Simulation summary

an extra Ir atom in amorphous Zr2Al2O7, charge 0, mean over cells by r²SCAN (remark: a learned potential made the glass) => Bader charge of Ir (at the start of migration) -0.04 e, net spin moment (at the start of migration) 1 μB, distance from Ir to its nearest atom (at the start of migration) 1.98 Å, strain energy of the glass (at the start of migration) 1.94 eV
a-InGaZnO (In:Ga:Zn = 3:1:1), In atom (bonded to 5 O; 3.05 Å from the defect) at interstitial H (charge -1; as H on metal; nearest metals Zn at 1.9 Å, In at 1.9 Å, In at 2.1 Å, In at 3.1 Å and In at 3.2 Å) by HSE06 on r2SCAN geometries (remark: such values missed their lab check, which had only other elements; a learned potential made the glass; usually not the lowest form at this charge; includes a lasting rearrangement of the glass) => quadrupole coupling C_Q of ¹¹⁵In -288 MHz
fluorinated α-Al2O3(0001), with 15.3 F per nm², reaction Al(acnac)2* + F* + Hacnac(g) → Al(acnac)3* + HF(g) (acnac = 4-iminopent-2-en-2-olate) at a top Al atom (originally bonded to 3 O and 3 F), 1.37 nm² cell by r2SCAN+rVV10 (remark: not checked against measurements; a state may be metastable; crowded by its periodic images) => reaction energy of the ligand's uptake 0.92 eV
the aqueous conversion of [Sr(C10H12N2O8)(H2O)3]²⁻ (tricapped trigonal prismatic, singlet, ligand bound by 2 amine N and 4 carboxyl O) to [Sr(C10H12N2O8)(H2O)]²⁻ (pentagonal bipyramidal, singlet, ligand bound by 2 amine N and 4 carboxyl O), balanced by liquid water; ligand, in any protonation state: ethylenediaminetetraacetate by LC-ωPBE-D3(BJ)/SMD//B3LYP-D4 with no outer waters (remark: not checked against measurements) => standard Gibbs energy change at 25 °C -24.0 kJ/mol
B1 magnesium oxide, Re_Mg center, overall spin moment 3 μB when the defect charge is +2, 2 μB when it is +1 by DD-r2SCAN (remark: such values missed their lab check) => relaxation energy (charge +2, from the geometry of charge +1) 1.29 eV, Huang Rhys factor (charge +2, from the geometry of charge +1) 16, effective phonon energy (charge +2, along the +2/+1 configuration coordinate) 80 meV, relaxation energy (charge +1, from the geometry of charge +2) 1.29 eV, Huang Rhys factor (charge +1, from the geometry of charge +2) 16, effective phonon energy (charge +1, along the +2/+1 configuration coordinate) 78 meV
Si-Si bond cleavage in SiHF₂-SiH₃ (a cluster model of silicon) by NH₂O⁻ in aqueous solution, associative attack at 1 molar etchant, with 3 more water molecules included explicitly by PBE0-D3(BJ)/SMD//B3LYP-D4 (remark: this method missed its lab check) => Gibbs energy of the first intermediate relative to the separated reactants (adduct, 25 °C) -55.9 kJ/mol, Gibbs energy of the second intermediate relative to the separated reactants (adduct, 25 °C) -5.4 kJ/mol, Gibbs energy of the third intermediate relative to the separated reactants (adduct, 25 °C) -27.1 kJ/mol, Gibbs energy of the fourth transition state relative to the separated reactants (Si-Si breaks, 25 °C) -13.4 kJ/mol, Gibbs energy of the fourth intermediate relative to the separated reactants (with the bond broken and a new group on the center, 25 °C) -48.6 kJ/mol, Gibbs energy of the fifth transition state relative to the separated reactants (H transfer, 25 °C) -48.0 kJ/mol
bare Ru(0001), band of the antisymmetric N-H stretch of NH2 bonded to two Ru (one mode per cell) at the reacting site before the step NH2* → NH* + H* (earlier: NH2 is adsorbed alone), 1.0 nm² cell by rev-vdW-DF2 => mean length of the stretching bonds 1.027 Å
amorphous indium zinc oxide with an atomic In:Zn ratio of 5:1, H atom (neighbours Zn at 1.74 Å (which has 3 O), In at 2.17 Å (4 O), In at 2.36 Å (5 O); nearest O at 2.69 and 2.69 Å) at interstitial H (charge -1; as H on metal; nearest metals Zn at 1.7 Å, In at 2.2 Å, In at 2.4 Å, Zn at 3.1 Å and In at 3.1 Å) by HSE06 on r2SCAN geometries (remark: such values missed their lab check, which had only other elements; a learned potential made the glass; usually not the lowest form at this charge; includes a lasting rearrangement of the glass) => quadrupole coupling C_Q of ²H 0.030 MHz, field-gradient asymmetry η 0.50
rutile tin dioxide, Zn_Sn-F_O pair, minimum-energy configuration at every charge state by HSE (remark: the supercell may bias an open shell's anisotropy; not checked against measurements) => lowest principal value of the elastic dipole (positive if it expands the crystal) (charge 0) -4.5 eV, middle principal value of the elastic dipole (positive if it expands the crystal) (charge 0) 2.1 eV, highest principal value of the elastic dipole (positive if it expands the crystal) (charge 0) 11.7 eV
bromellite (beryllium oxide), Va_O-Va_O pair, charge -2, atom: Be with 2 O at 1.76 Å and 4 Be at 2.10 to 2.26 Å, 1.2 Å from the defect by PBEsol ΔSCF on r2SCAN geometries (remark: such values missed their lab check, which had only other elements) => core-level Be 1s binding-energy shift (relative to the perfect crystal) -3.47 eV
Zr–N bond-breaking step in wet etching of surface-oxidized zirconium nitride by aqueous H₂O₂ (ZrF₃-NH₂ cluster, no O–O scission), with 3 extra explicit water molecules and 1 M etchant, route where the new group first attaches to the metal by ωB97M-V/C-PCM//B3LYP-D4 (remark: this method missed its lab check; the metal has fewer neighbors than in many solids, so may react far more easily than its film; the metal may hold too few waters; ωB97M-V's barriers on metals are below measured ones) => Gibbs energy barrier at 25 °C (largest rise from the reactants or any minimum reached first) 46.4 kJ/mol, log10 of the Eyring rate per bond in s⁻¹ (25 °C, 1 mol/L of etchant) 4.7
GaN(0001), with three F for every four top Ga atoms, etch step *GaF2 + HF(g) → *GaF2-F + H (on 1 N) (HF splitting its H-F bond), 1.05 nm² cell by r2SCAN+rVV10 (remark: not checked against measurements; the polar slab has an unscreened field) => activation barrier (from the adsorbed state) 1.45 eV, transition-state energy (relative to the separated reactants) 0.16 eV
a-InGaZnO (In:Ga:Zn = 4:1:1), O atom (bonded to 2 In and 1 Ga at 1.84 to 2.14 Å), melt-quench model no. 7, without defects by HSE06 on r2SCAN geometries (remark: such values missed their lab check; a learned potential made the glass) => quadrupole coupling C_Q of ¹⁷O 5.59 MHz
a-InGaZnO (In:Ga:Zn = 1:4:1), O atom (neighbours Ga at 1.86 Å (which has 4 O), Ga at 1.90 Å (4 O), Ga at 2.03 Å (5 O); 2.52 Å from the defect) at an O vacancy (charge +2; the missing O was bonded to 1 In and 2 Ga; nearest metals Ga at 2.6 Å, In at 2.6 Å, Ga at 2.8 Å, Ga at 3.0 Å and Ga at 3.2 Å), spectral broadening 1 eV, measured ZnO peak used as the energy calibration standard by LAK with a full core hole on r2SCAN geometries (remark: such values missed their lab check; a learned potential made the glass) => onset of the O K-edge absorption (where the cross-section reaches 0.25 Mb) 532.64 eV, centroid of the O K-edge absorption (over 528 to 548 eV) 538.52 eV, peak energy of the O K-edge absorption (1st of 2 peaks) 535.0 eV, peak energy of the O K-edge absorption (2nd of 2 peaks) 537.9 eV
an O vacancy near the interface of La-doped HfO2/SiO2 on Si(001), 4.8 Å into the amorphous HfO2 from interface 2, the first interface of SiO2 with HfO2, total charge 0, reaction: the O vacancy + H2 → 2 H on its cations by r²SCAN (remark: one path at one site in one model; the reactants have a lower arrangement; not checked against measurements) => energy of the initial state relative to the neutral site alone and H2 in the gas 0.05 eV
inward migration of atomic boron at the (100) surface of rhodium, 1.7 B atoms/nm², from the lowest-energy site within 2.15 Å below the surface to the lowest-energy site at a depth of 2.15–4.3 Å by rev-vdW-DF2 (remark: not checked against measurements) => overall barrier (without zero-point energy) 1.91 eV, zero-point correction to the barrier -0.04 eV, rate prefactor (300 °C) 1.1e+13 s⁻¹